| Crystal | Space group | Functional | Result |
|---|---|---|---|
| NiPtZn | Cm | r2SCAN meta-GGA | mean Bader basin volume (Ni) 11.0 Å³; mean Bader basin volume (Pt) 17.9 Å³; mean Bader basin volume (Zn) 10.2 Å³ |
| V3W3Ge2 | R32 | r2SCAN meta-GGA | interband ε2 (3 eV) 24; interband ε2 (5 eV) 11 |
| C3H3AgN2 | #61 | HSE06 hybrid DFT | theoretical least direct gap 3.84 eV; theoretical band gap with spin-orbit coupling 3.82 eV |
| YMgPd2Ga2 | #164 | r2SCAN meta-GGA | bulk modulus 99 GPa |